DFT results

Crystal & Functional & Remark & Result \\
\hline
a-Al$_2$O$_3$–La$_2$O$_3$ (77 mol% Al$_2$O$_3$, 23 mol% La$_2$O$_3$) & r²SCAN+rVV10 & a learned potential made the glass & phonon heat capacity C$_v$(500 K) in the harmonic approximation 0.694 J/g·K; phonon heat capacity C$_v$(600 K) in the harmonic approximation 0.726 J/g·K \\
amorphous Sb24S28Te26Se22 & r²SCAN+rVV10 & a learned potential made the glass & phonon heat capacity C$_v$(500 K) in the harmonic approximation 0.276 J/g·K; phonon heat capacity C$_v$(600 K) in the harmonic approximation 0.277 J/g·K \\
a-(HfO$_2$)$_{0.619}$(Al$_2$O$_3$)$_{0.19}$(ZrO$_2$)$_{0.19}$ & r²SCAN+rVV10 & a learned potential made the glass & phonon heat capacity C$_v$(100 K) in the harmonic approximation 0.134 J/g·K; phonon heat capacity C$_v$(150 K) in the harmonic approximation 0.209 J/g·K; phonon heat capacity C$_v$(200 K) in the harmonic approximation 0.270 J/g·K; phonon heat capacity C$_v$(250 K) in the harmonic approximation 0.318 J/g·K; phonon heat capacity C$_v$(300 K) in the harmonic approximation 0.353 J/g·K; phonon heat capacity C$_v$(400 K) in the harmonic approximation 0.400 J/g·K \\
amorphous Zr70La16Si14 oxide & r²SCAN+rVV10 & a learned potential made the glass & phonon heat capacity C$_v$(500 K) in the harmonic approximation 0.533 J/g·K; phonon heat capacity C$_v$(600 K) in the harmonic approximation 0.552 J/g·K \\
a-Ge$_{22}$Sb$_5$Te$_{49}$Se$_{24}$ (at.%) & r²SCAN+rVV10 & a learned potential made the glass & phonon heat capacity C$_v$(500 K) in the harmonic approximation 0.238 J/g·K; phonon heat capacity C$_v$(600 K) in the harmonic approximation 0.239 J/g·K \\
a-(TiO$_2$)$_{0.57}$(ZrO$_2$)$_{0.23}$(PbO)$_{0.2}$ & r²SCAN+rVV10 & a learned potential made the glass & phonon heat capacity C$_v$(100 K) in the harmonic approximation 0.185 J/g·K; phonon heat capacity C$_v$(150 K) in the harmonic approximation 0.279 J/g·K; phonon heat capacity C$_v$(200 K) in the harmonic approximation 0.353 J/g·K; phonon heat capacity C$_v$(250 K) in the harmonic approximation 0.407 J/g·K; phonon heat capacity C$_v$(300 K) in the harmonic approximation 0.447 J/g·K; phonon heat capacity C$_v$(400 K) in the harmonic approximation 0.498 J/g·K \\
amorphous Co68Y19Al7B6 & r2SCAN & a learned potential made the glass & phonon heat capacity C$_v$(500 K) in the harmonic approximation 0.405 J/g·K; phonon heat capacity C$_v$(600 K) in the harmonic approximation 0.409 J/g·K \\
a-(HfO$_2$)$_{0.32}$(TeO$_2$)$_{0.68}$ & r²SCAN+rVV10 & a learned potential made the glass & phonon heat capacity C$_v$(100 K) in the harmonic approximation 0.157 J/g·K; phonon heat capacity C$_v$(150 K) in the harmonic approximation 0.221 J/g·K; phonon heat capacity C$_v$(200 K) in the harmonic approximation 0.268 J/g·K; phonon heat capacity C$_v$(250 K) in the harmonic approximation 0.303 J/g·K; phonon heat capacity C$_v$(300 K) in the harmonic approximation 0.329 J/g·K; phonon heat capacity C$_v$(400 K) in the harmonic approximation 0.363 J/g·K \\
a-(TiO$_2$)$_{0.649}$(ZrO$_2$)$_{0.27}$(Al$_2$O$_3$)$_{0.081}$ & r²SCAN+rVV10 & a learned potential made the glass & phonon heat capacity C$_v$(500 K) in the harmonic approximation 0.738 J/g·K; phonon heat capacity C$_v$(600 K) in the harmonic approximation 0.767 J/g·K \\
a-Si$_{55}$B$_{29}$H$_{11}$C$_5$ (ρ = 2.268 g/cm³) & r²SCAN+rVV10 & a learned potential made the glass & phonon heat capacity C$_v$(100 K) in the harmonic approximation 0.284 J/g·K; phonon heat capacity C$_v$(150 K) in the harmonic approximation 0.470 J/g·K; phonon heat capacity C$_v$(200 K) in the harmonic approximation 0.624 J/g·K; phonon heat capacity C$_v$(250 K) in the harmonic approximation 0.747 J/g·K; phonon heat capacity C$_v$(300 K) in the harmonic approximation 0.842 J/g·K; phonon heat capacity C$_v$(400 K) in the harmonic approximation 0.973 J/g·K \\
a-(ZnO)$_{0.511}$(GeO$_2$)$_{0.319}$(Ga$_2$O$_3$)$_{0.064}$(WO$_3$)$_{0.106}$ & r²SCAN+rVV10 & a learned potential made the glass & phonon heat capacity C$_v$(100 K) in the harmonic approximation 0.211 J/g·K; phonon heat capacity C$_v$(150 K) in the harmonic approximation 0.300 J/g·K; phonon heat capacity C$_v$(200 K) in the harmonic approximation 0.367 J/g·K; phonon heat capacity C$_v$(250 K) in the harmonic approximation 0.417 J/g·K; phonon heat capacity C$_v$(300 K) in the harmonic approximation 0.456 J/g·K; phonon heat capacity C$_v$(400 K) in the harmonic approximation 0.508 J/g·K \\
amorphous Si74N17H9 at 2.413 g/cm³ & r²SCAN+rVV10 & a learned potential made the glass & phonon heat capacity C$_v$(100 K) in the harmonic approximation 0.271 J/g·K; phonon heat capacity C$_v$(150 K) in the harmonic approximation 0.440 J/g·K; phonon heat capacity C$_v$(200 K) in the harmonic approximation 0.573 J/g·K; phonon heat capacity C$_v$(250 K) in the harmonic approximation 0.674 J/g·K; phonon heat capacity C$_v$(300 K) in the harmonic approximation 0.749 J/g·K; phonon heat capacity C$_v$(400 K) in the harmonic approximation 0.849 J/g·K \\
a-Ge$_{37}$Se$_{63}$ (at.%) & r²SCAN+rVV10 & a learned potential made the glass & phonon heat capacity C$_v$(100 K) in the harmonic approximation 0.220 J/g·K; phonon heat capacity C$_v$(150 K) in the harmonic approximation 0.265 J/g·K; phonon heat capacity C$_v$(200 K) in the harmonic approximation 0.288 J/g·K; phonon heat capacity C$_v$(250 K) in the harmonic approximation 0.300 J/g·K; phonon heat capacity C$_v$(300 K) in the harmonic approximation 0.307 J/g·K; phonon heat capacity C$_v$(400 K) in the harmonic approximation 0.315 J/g·K \\
amorphous Ti65P18Al17 & r2SCAN & a learned potential made the glass & phonon heat capacity C$_v$(100 K) in the harmonic approximation 0.271 J/g·K; phonon heat capacity C$_v$(150 K) in the harmonic approximation 0.396 J/g·K; phonon heat capacity C$_v$(200 K) in the harmonic approximation 0.468 J/g·K; phonon heat capacity C$_v$(250 K) in the harmonic approximation 0.510 J/g·K; phonon heat capacity C$_v$(300 K) in the harmonic approximation 0.536 J/g·K; phonon heat capacity C$_v$(400 K) in the harmonic approximation 0.564 J/g·K \\
a-(SiO$_2$)$_{0.708}$(B$_2$O$_3$)$_{0.124}$(ZnO)$_{0.169}$ & r²SCAN+rVV10 & a learned potential made the glass & phonon heat capacity C$_v$(100 K) in the harmonic approximation 0.273 J/g·K; phonon heat capacity C$_v$(150 K) in the harmonic approximation 0.408 J/g·K; phonon heat capacity C$_v$(200 K) in the harmonic approximation 0.523 J/g·K; phonon heat capacity C$_v$(250 K) in the harmonic approximation 0.620 J/g·K; phonon heat capacity C$_v$(300 K) in the harmonic approximation 0.703 J/g·K; phonon heat capacity C$_v$(400 K) in the harmonic approximation 0.831 J/g·K \\
a-(Al$_2$O$_3$)$_{0.266}$(TeO$_2$)$_{0.734}$ & r²SCAN+rVV10 & a learned potential made the glass & phonon heat capacity C$_v$(100 K) in the harmonic approximation 0.193 J/g·K; phonon heat capacity C$_v$(150 K) in the harmonic approximation 0.280 J/g·K; phonon heat capacity C$_v$(200 K) in the harmonic approximation 0.350 J/g·K; phonon heat capacity C$_v$(250 K) in the harmonic approximation 0.404 J/g·K; phonon heat capacity C$_v$(300 K) in the harmonic approximation 0.446 J/g·K; phonon heat capacity C$_v$(400 K) in the harmonic approximation 0.501 J/g·K \\
a-Ge$_7$Sb$_{23}$Se$_{20}$S$_{50}$ (at.%) & r²SCAN+rVV10 & a learned potential made the glass & phonon heat capacity C$_v$(500 K) in the harmonic approximation 0.372 J/g·K; phonon heat capacity C$_v$(600 K) in the harmonic approximation 0.376 J/g·K \\
a-As$_{15}$Se$_{85}$ (at.%) & r²SCAN+rVV10 & a learned potential made the glass & phonon heat capacity C$_v$(100 K) in the harmonic approximation 0.229 J/g·K; phonon heat capacity C$_v$(150 K) in the harmonic approximation 0.268 J/g·K; phonon heat capacity C$_v$(200 K) in the harmonic approximation 0.287 J/g·K; phonon heat capacity C$_v$(250 K) in the harmonic approximation 0.298 J/g·K; phonon heat capacity C$_v$(300 K) in the harmonic approximation 0.304 J/g·K; phonon heat capacity C$_v$(400 K) in the harmonic approximation 0.310 J/g·K \\
amorphous Si58B21Ca21 oxynitride with 29% N & r²SCAN+rVV10 & a learned potential made the glass & phonon heat capacity C$_v$(500 K) in the harmonic approximation 0.972 J/g·K; phonon heat capacity C$_v$(600 K) in the harmonic approximation 1.04 J/g·K \\
amorphous Ge23Si6Se71 & r²SCAN+rVV10 & a learned potential made the glass & phonon heat capacity C$_v$(100 K) in the harmonic approximation 0.216 J/g·K; phonon heat capacity C$_v$(150 K) in the harmonic approximation 0.263 J/g·K; phonon heat capacity C$_v$(200 K) in the harmonic approximation 0.289 J/g·K; phonon heat capacity C$_v$(250 K) in the harmonic approximation 0.303 J/g·K; phonon heat capacity C$_v$(300 K) in the harmonic approximation 0.312 J/g·K; phonon heat capacity C$_v$(400 K) in the harmonic approximation 0.321 J/g·K \\
amorphous Mg$_{61}$Ta$_{32}$Ni$_7$ alloy (at.%) & r2SCAN & a learned potential made the glass; the alloy has partly unmixed; some cells are partly ordered & phonon heat capacity C$_v$(100 K) in the harmonic approximation 0.203 J/g·K; phonon heat capacity C$_v$(150 K) in the harmonic approximation 0.257 J/g·K; phonon heat capacity C$_v$(200 K) in the harmonic approximation 0.283 J/g·K; phonon heat capacity C$_v$(250 K) in the harmonic approximation 0.296 J/g·K; phonon heat capacity C$_v$(300 K) in the harmonic approximation 0.305 J/g·K; phonon heat capacity C$_v$(400 K) in the harmonic approximation 0.313 J/g·K \\
amorphous Sn60Ga31W9 oxide & r²SCAN+rVV10 & a learned potential made the glass & phonon heat capacity C$_v$(500 K) in the harmonic approximation 0.461 J/g·K; phonon heat capacity C$_v$(600 K) in the harmonic approximation 0.478 J/g·K \\
amorphous Sn58Al23In19 oxide & r²SCAN+rVV10 & a learned potential made the glass & phonon heat capacity C$_v$(500 K) in the harmonic approximation 0.489 J/g·K; phonon heat capacity C$_v$(600 K) in the harmonic approximation 0.507 J/g·K \\
a-(Al$_2$O$_3$)$_{0.235}$(ZrO$_2$)$_{0.432}$(SiO$_2$)$_{0.333}$ & r²SCAN+rVV10 & a learned potential made the glass & phonon heat capacity C$_v$(100 K) in the harmonic approximation 0.208 J/g·K; phonon heat capacity C$_v$(150 K) in the harmonic approximation 0.337 J/g·K; phonon heat capacity C$_v$(200 K) in the harmonic approximation 0.443 J/g·K; phonon heat capacity C$_v$(250 K) in the harmonic approximation 0.529 J/g·K; phonon heat capacity C$_v$(300 K) in the harmonic approximation 0.596 J/g·K; phonon heat capacity C$_v$(400 K) in the harmonic approximation 0.689 J/g·K \\